near-interface H interstitial at HfO2 on GaAs(110), 0.0 Å into the GaAs from interface 2, the lower (110) face of GaAs against HfO2, bonded to 1 H at charge +1, bonded to 1 Hf at charge -1 | r2SCAN meta-GGA (remark: one site in one model; the defect moves or rebonds away from this site; the same calculation in HSE06 missed its lab check) | +1/-1 CTL relative to the GaAs VBM: 0.65 eV